Sn_{As} in Al4Sb3As (P-43m, cubic) (ordered alloy, elemental reference states for all atomic chemical potentials) was studied in HSE (remark: not checked against measurements), where its formation energy (E_F = E_g/2) equals 1.72 eV, its most stable charge state with the Fermi level at midgap equals -1 e, its formation energy in the 0 charge state with the Fermi level at the valence band maximum equals 2.14 eV and its formation energy in the -1 charge state with the Fermi level at the valence band maximum equals 2.43 eV.
Pb_{As} in arsenic triselenide (As2Se3) (C2/m, monoclinic) (4i Wyckoff site, 3 Se neighbours, mean distance 2.47 Å, chemical potentials set to the elemental phases) was studied in r²SCAN+rVV10 with HSE06 band edges (remark: not checked against measurements), where its formation energy (E_F = E_g/2) equals -0.91 eV and its most stable charge state with the Fermi level at midgap equals -1 e.